Computed values

At the r2SCAN meta-GGA level, an In atom (bonded to 6 O; 3.44 Å from the defect) at an O vacancy holding one H (charge -1; as H on metal; the missing O was bonded to 2 Ga and 1 Zn; nearest metals Ga at 1.6 Å, Zn at 1.6 Å, Ga at 1.9 Å, Zn at 3.6 Å and Ga at 3.8 Å) in amorphous InGaZnO₄ (remark: not checked against measurements; a learned potential made the glass; metals trap two of the electrons, and in HSE06 such forms are almost never as stable as charge +1; includes a lasting rearrangement of the glass; without the cell's charged background, about 0.2 eV higher per unit of positive charge; with the core hole its sign may differ) shows an In 1s binding energy shift without final-state effects, relative to the In average in the defect-free film of -0.15 eV and an initial-state contribution to the In 1s binding energy shift, referenced to the same atom with no defect present of 0.02 eV.